Computed values

We ran DFT (PBEsol) on a (11-20)-oriented surface of Ag1 La2 Si3 [P-6m2, No. 187] (8.4 Å film) and found that its surface formation energy is 1.17 J/m². When Hf6 In5 Sb1 [Cmmm, No. 65] is calculated with DFT (PBEsol), the lowest optical phonon frequency at Γ (imaginary shown as negative) is 63.86 cm⁻¹. We ran r2SCAN+rVV10 on Co2 Cu6 Ni1 Pt1 [Pm, No. 6] (remark: doubtful: it includes the strain energy of another functional's geometry) and found that its mixing energy relative to CoNiCu3 and CoPtCu3 in the R3m structure is -22.64 meV atom⁻¹. When V6IrAu [Pm-3] is calculated with r2SCAN+SOC, the density of states within about 0.4 eV of the Fermi energy is 1.011 states/eV per atom. When a neutral germanium vacancy (next to 3 Ca and 6 Mg) in Ca1 Ge1 Mg1 [P31m, No. 157] (27-atom cell) is calculated with r2SCAN meta-GGA (remark: doubtful: the moment doesn't fit the electron count, so bands are partly filled on this k-mesh), the net spin magnetisation per cell is 0.518 μ_B and the maximum site-projected spin moment is 0.030 μ_B. When nickel-site copper in Al5 Ir1 Ni1 Ru3 [P4mm, No. 99] (1 in 4) is calculated with r2SCAN-L, the density of states within about 0.4 eV of the Fermi energy is 0.464 states/eV per atom. We ran HSE03 on a neutral fluorine vacancy (3-fold site) in F5 Ni1 Sc1 [C2/c, No. 15] (28-atom cell) (remark: not the ground state) and found that its computed largest energy gap near the Fermi level is 2.730 eV, its computed HOMO-LUMO gap is 2.730 eV, its net spin magnetisation per cell is 7 μ_B and its maximum site-projected spin moment is 1.803 μ_B. When indium-site mercury in In1 La4 Rh1 [C2/c, No. 15] (1 in 4) is calculated with r2SCAN meta-GGA, the substitution energy E_sub is 0.17 eV.